Calculated properties

[r²SCAN] Ni₂P₂Sc [P4/nmm, no. 129]: imaginary dielectric function ε2 (interband only) at 0.5 eV = 41, imaginary dielectric function ε2 (interband only) at 0.75 eV = 47, imaginary dielectric function ε2 (interband only) at 1 eV = 38, imaginary dielectric function ε2 (interband only) at 1.25 eV = 26, imaginary dielectric function ε2 (interband only) at 1.5 eV = 19, imaginary dielectric function ε2 (interband only) at 2 eV = 24
[HSE06] Ag2InF6 [P21/c]: calculated spin-resolved band gap (one channel) = 4.30 eV